First-principles data

compound & symmetry & system & method & result \\
\hline
Ru3CoCu6Al2 & Cm & +3% uniaxial strain along [010] & HSE06 & calculated electronic band gap 0.0 eV \\
NaScTe2 & R-3m & - & GGA-PBEsol & calculated min. direct gap 1.168 eV \\
POBr3 & Pmn2_1, No. 31 & - & HSE06+D3 & conduction-band effective mass 1.23 m0 \\
ordered Ba0.5Ca1.5ZnNAs & Pm, No. 6 & - & GGA-PBEsol & heat of formation -0.9 eV per atom \\